Simulation summary

Formula	Symmetry	Theory	Result
TiPd2Au	P4/mmm	r2SCAN	mean Bader basin volume V_Bader of Ti 9.7 Å3; mean Bader basin volume V_Bader of Pd 17.5 Å3; mean Bader basin volume V_Bader of Au 18.5 Å3
OsBr2F2	Cmmm	r²SCAN+rVV10	mean Bader basin volume V_Bader of Os 14.2 Å3; mean Bader basin volume V_Bader of Br 27.2 Å3; mean Bader basin volume V_Bader of F 14.7 Å3
Zr3RhPdAuZn3	P-6	r2SCAN	mean Bader basin volume V_Bader of Zr 14.4 Å3; mean Bader basin volume V_Bader of Rh 22.2 Å3; mean Bader basin volume V_Bader of Pd 22.4 Å3; mean Bader basin volume V_Bader of Au 23.0 Å3; mean Bader basin volume V_Bader of Zn 15.2 Å3
ordered SrMg0.5Zn2.5	Cmcm	r2SCAN	mean Bader basin volume V_Bader of Sr 20.7 Å3; mean Bader basin volume V_Bader of Mg 19.0 Å3; mean Bader basin volume V_Bader of Zn 24.7 Å3
La2Cu4Zn3Ga	P-4m2	r2SCAN	mean Bader basin volume V_Bader of La 22.3 Å3; mean Bader basin volume V_Bader of Cu 17.1 Å3; mean Bader basin volume V_Bader of Zn 16.7 Å3; mean Bader basin volume V_Bader of Ga 18.5 Å3
Pr3Co3Ga	Cmcm	r2SCAN	mean Bader basin volume V_Bader of Pr 23.2 Å3; mean Bader basin volume V_Bader of Co 19.4 Å3; mean Bader basin volume V_Bader of Ga 21.5 Å3
LaSc2Pt4Al	R-3m	r2SCAN	mean Bader basin volume V_Bader of La 22.1 Å3; mean Bader basin volume V_Bader of Sc 10.2 Å3; mean Bader basin volume V_Bader of Pt 26.5 Å3; mean Bader basin volume V_Bader of Al 5.9 Å3
C30H24Mo4N6Ni2O14	P-1	r²SCAN+rVV10	mean Bader basin volume V_Bader of N 12.3 Å3; mean Bader basin volume V_Bader of H 5.8 Å3; mean Bader basin volume V_Bader of Ni 8.6 Å3; mean Bader basin volume V_Bader of Mo 10.8 Å3; mean Bader basin volume V_Bader of C 10.5 Å3; mean Bader basin volume V_Bader of O 16.5 Å3
HgS	P42/mnm	r²SCAN+rVV10	mean Bader basin volume V_Bader of Hg 26.4 Å3; mean Bader basin volume V_Bader of S 27.3 Å3
TiIr2	Cmmm	r2SCAN	mean Bader basin volume V_Bader of Ti 8.7 Å3; mean Bader basin volume V_Bader of Ir 17.4 Å3
In	R-3m	r2SCAN	mean Bader basin volume V_Bader of In 26.3 Å3
BaCu5Al2	Immm	r2SCAN	mean Bader basin volume V_Bader of Ba 24.4 Å3; mean Bader basin volume V_Bader of Cu 18.2 Å3; mean Bader basin volume V_Bader of Al 12.0 Å3
Zr5CdPb3	P63/mcm	r2SCAN	mean Bader basin volume V_Bader of Zr 17.9 Å3; mean Bader basin volume V_Bader of Cd 23.2 Å3; mean Bader basin volume V_Bader of Pb 30.7 Å3
RaNiIO6	P312	r2SCAN	mean Bader basin volume V_Bader of Ra 30.0 Å3; mean Bader basin volume V_Bader of Ni 7.7 Å3; mean Bader basin volume V_Bader of I 8.7 Å3; mean Bader basin volume V_Bader of O 14.8 Å3
La2MgIr4Ge3	P-4m2	r2SCAN	mean Bader basin volume V_Bader of La 20.4 Å3; mean Bader basin volume V_Bader of Mg 5.6 Å3; mean Bader basin volume V_Bader of Ir 24.0 Å3; mean Bader basin volume V_Bader of Ge 15.6 Å3
SrPt2Zn9	I41/amd	r2SCAN	mean Bader basin volume V_Bader of Sr 18.5 Å3; mean Bader basin volume V_Bader of Pt 22.3 Å3; mean Bader basin volume V_Bader of Zn 14.7 Å3